{"formula": "MoCu (110)", "sg": "P4/mmm", "case": "7.2 Å thick layer", "xc": "r2SCAN meta-GGA", "surface energy [J/m2]": 2.3}
{"formula": "rock-salt silver bromide", "sg": "Fm-3m", "case": "O at the Br position (O_Br), substituted fraction x = 1/16", "xc": "r2SCAN meta-GGA", "remark": "doubtful", "substitution energy [eV]": 1.9}
{"formula": "Cr3W3Os2S8", "sg": "P1", "xc": "DFT (PBEsol)", "volume [Å³/atom]": 14}
{"formula": "Ti2PBi (11-20)", "sg": "P63/mmc", "case": "9.1 Å thick layer", "xc": "r2SCAN meta-GGA", "mean distance to the nearest neighbour [Å]": 2.492, "distance between the film's outermost nuclei [Å]": 8.026, "shortest distance between two atoms [Å]": 2.341}
{"formula": "AuAg4In", "case": "film with its surfaces parallel to the (100) planes, thickness ≈ 13 Å, indices referred to the ordered cell, Cu substituted for the outermost Ag", "xc": "r2SCAN meta-GGA", "work function [eV]": 4.5}
{"formula": "TaWMoSe6", "sg": "Cm", "case": "sheet, 2 layers", "xc": "optB88-vdW", "work function [eV]": 5.7}
{"formula": "CaNi4B", "sg": "P6/mmm", "case": "Ga at the B position (Ga_B), substituted fraction x = 1/6", "xc": "MS-PBEl", "remark": "doubtful: it includes the strain energy of another functional's geometry", "substitution energy [eV]": 0.9}
{"formula": "Sc5Pd4Zn", "sg": "P4/mmm", "case": "neutral vacancy on the Pd sublattice (V_Pd) (site 2 of 2), 40-atom supercell", "xc": "DFT (PBEsol)", "density of states within about 0.4 eV of the Fermi level [states/eV per atom]": 0.789}
{"formula": "TlMnAlF6", "sg": "P312", "case": "neutral Tl interstitial, 27-atom cell", "xc": "r2SCAN meta-GGA", "largest shift of a host atom [Å]": 0.441}
{"formula": "YPd6Zn5", "sg": "Cmmm", "xc": "PET-MAD-S 1.6 (machine-learned potential)", "bulk modulus [GPa]": 121}
{"formula": "CuFeSb", "case": "film with its surfaces parallel to the (100) planes, ≈8-Å-thick layer", "xc": "DFT (PBEsol)", "net magnetic moment [μB/atom]": 0.8}
{"formula": "RbLiRuF6 (11-20)", "sg": "P312", "case": "10.6 Å thick layer", "xc": "r2SCAN meta-GGA", "electron affinity [eV]": 6.0}
{"formula": "WMn2Si (110)", "sg": "Fm-3m", "case": "10.1 Å thick layer", "xc": "DFT (PBEsol)", "surface energy [J/m2]": 3.0}
{"formula": "CuNiO2 (100)", "sg": "C2/m", "case": "4.8 Å thick layer", "xc": "r2SCAN meta-GGA", "remark": "doubtful", "largest spin moment on one atom [μB]": 1.533, "density of states within about 0.2 eV of the Fermi level [states/eV per atom]": 0.332, "spin polarisation near the Fermi level [%]": -33.36}
{"formula": "Ti3WAl2", "sg": "P4/mmm", "case": "neutral He interstitial (He_i), relative to the pure elements, supercell of 24 atoms", "xc": "r2SCAN meta-GGA", "formation energy [eV]": 3.6}
{"formula": "WNi2", "sg": "Immm", "case": "(110) surface, 6.4 Å film", "xc": "HISS", "work function [eV]": 5.1}